Simulation summary

r2SCAN+rVV10 run on (211) RhSbSe surface (space group #198) (remark: may be polar) finished: surface energy γ = 1.51 J/m2
r2SCAN run on (012) La2Al3Si surface (space group #25) finished: surface energy γ = 1.07 J/m2
r2SCAN run on (102) anti-ThCr2Si2-type Gd2BiO2 surface finished: surface energy γ = 0.84 J/m2
r2SCAN run on (221) L12 PdCu3 surface finished: surface energy γ = 1.71 J/m2
r2SCAN+rVV10 run on (120) Ca5In2Sb6 surface (space group #55) finished: surface energy γ = 0.80 J/m2
r2SCAN run on (010) Ca7Sn3O2 surface (space group #65) finished: surface energy γ = 0.49 J/m2
r2SCAN run on (21-31) Fe12Rh surface (space group #148) finished: surface energy γ = 2.55 J/m2
r2SCAN run on NaMg2Si3O8(OH) (space group #2), (100) face finished: surface energy γ = 0.79 J/m2
r2SCAN run on (1-20) Ca7GaIr16O48 surface (space group #8) finished: surface energy γ = 0.91 J/m2
r2SCAN+rVV10 run on (201) ScIrGe surface (space group #62) finished: surface energy γ = 2.03 J/m2
r2SCAN run on (10-10) magnesium metasilicate ilmenite surface finished: surface energy γ = 1.41 J/m2
r2SCAN+rVV10 run on (120) CsAlTe3 surface (space group #14) finished: surface energy γ = 0.21 J/m2
r2SCAN run on Zn2SnO4 (zinc orthostannate) (space group #148), (14-50) face finished: surface energy γ = 1.00 J/m2
r2SCAN run on CsCu3S2 (space group P-3m1), (0001) surface (remark: may be polar) finished: surface energy γ = 0.62 J/m2
r2SCAN+rVV10 run on (0001) La2SbI2 surface (space group #166) finished: surface energy γ = 0.10 J/m2
PBEsol run on (112) HfVGe surface (space group #139) finished: surface energy γ = 2.15 J/m2